[r²SCAN] Hf5NbC6 (C2/m): density = 11.95 g/cm³, energy above competing phases = -4 meV/atom, cohesive energy = 8.02 eV/atom, states at Fermi level = 0.16 per eV per atom
[r²SCAN] dolomite-type MgSn(BO3)2(01-12) slab: surface energy = 1.1 J/m²
[r²SCAN] Mn3Ni9Ga4 (P4/mmm) (remark: not an altermagnet): spin polarisation of a current along its best direction = 0.00 %, largest altermagnetic splitting = 0.00 eV, mean altermagnetic splitting = 0.000 eV
[r2SCAN+U+rVV10] ScVO3 (Ibca) (remark: the magnetic order is undecided): net magnetic moment = 0.4 μB per atom
[diffusion Monte Carlo on cohesion (with LDA's fixed nodes)] Ba5P4 (Cmce): cohesive energy by diffusion Monte Carlo = 3.79 eV per atom
[r2SCAN+U] NiPdF6 (R-3): density = 4.94 g/cm³, energy above competing phases = -74 meV/atom
[r²SCAN] K2In7(21-30) slab (#164): work function = 3.3 eV
[r²SCAN] ordered CaTe0.8S0.2 (#71): bulk modulus = 43 GPa
[r²SCAN] Al2GeO5 (Cmcm): formation energy = -2.7 eV per atom
[HSE06] Ge2TeSe (R-3m): calculated band gap = 0.5 eV
[r2SCAN+rVV10] LiSCN (Pnma), (111) surface: surface energy = 0.2 J/m²
[r2SCAN+rVV10] Sb3AsTe3 (#166): bulk modulus = 36 GPa
[r²SCAN] C14 NbMn2(10-12) slab: surface energy = 2.5 J/m²
[r²SCAN] NaCaAsO4 (Pnma): net magnetic moment = 0.0 μB per atom
[r²SCAN] SmAgF4 (I41/amd): energy to give off F2 = 4.15 eV per molecule, mass that the first step gives off as F2 = 1.7 %
[r²SCAN] Ti4AlSi7 (I-4m2), (001) surface: surface energy = 1.8 J/m²